Relaxed structures from a DFT study of the aqueous cleavage of the W-O bond of WO2(OH)-OWO2OH (a cluster model of WO3) by HF2⁻; no further explicit waters

They can include metastable forms and fragments. Learned potentials proposed many of the starting structures.

The reactants' complex (2 F, 3 H, 7 O and 2 W atoms, charge -1, singlet), relaxed in B3LYP-D4 in a continuum of water:
14
pbc="F F F"
O -1.183 2.299 -1.397
W 0.035 2.158 -0.176
O 0.445 3.748 0.375
O 1.561 1.39 -0.894
O -0.65 1.131 1.266
W -1.199 -0.645 1.648
O -2.585 -1.027 0.686
O -1.638 -0.775 3.318
O 0.152 -1.868 1.313
F 1.406 -0.701 -2.283
F 0.725 -2.506 -1.058
H 1.502 0.565 -1.49
H 0.367 -2.162 0.362
H 1.063 -1.608 -1.672

The products' complex (2 F, 3 H, 7 O and 2 W atoms, charge -1, singlet), relaxed in B3LYP-D4 in a continuum of water:
14
pbc="F F F"
O 0.111 3.234 -2.107
W 0.112 1.788 -1.156
O -0.45 0.359 -2.224
O -1.028 2.022 0.314
O 1.722 1.471 -0.574
W -0.094 -1.691 0.937
O 0.341 -3.19 1.677
O -0.119 -1.904 -0.8
O 1.624 -0.854 1.077
F -2.025 -1.94 1.097
F -0.678 -0.075 1.96
H -0.949 1.345 1.033
H 1.768 -0.018 0.58
H -0.335 -0.547 -1.813

An intermediate (2 F, 3 H, 7 O and 2 W atoms, charge -1, singlet), relaxed in B3LYP-D4 in a continuum of water:
14
pbc="F F F"
O -0.646 0.557 -2.665
W -0.35 -0.946 -1.849
O -1.247 -2.191 -2.66
O 1.472 -1.389 -1.943
O -0.89 -0.792 -0.082
W -1.251 0.452 1.389
O -2.551 1.306 0.628
O -1.913 -0.714 2.486
O 0.742 0.843 1.14
F 2.641 0.034 -0.051
F -0.925 1.807 2.738
H 2.058 -0.851 -1.345
H 1.075 1.517 1.754
H 1.785 0.368 0.461

An intermediate (2 F, 3 H, 7 O and 2 W atoms, charge -1, singlet), relaxed in B3LYP-D4 in a continuum of water:
14
pbc="F F F"
O -1.049 2.23 -2.236
W 0.125 1.597 -1.118
O 1.185 0.485 -1.962
O 1.183 2.972 -0.356
O -0.734 0.637 0.155
W -0.804 -1.159 1.29
O -0.528 -2.79 1.829
O -1.866 -0.516 2.495
O 0.6 -1.814 -0.467
F -2.119 -1.603 -0.043
F 0.853 -0.452 1.98
H 0.846 3.882 -0.295
H 1.361 -2.355 -0.203
H 0.948 -1.115 -1.068
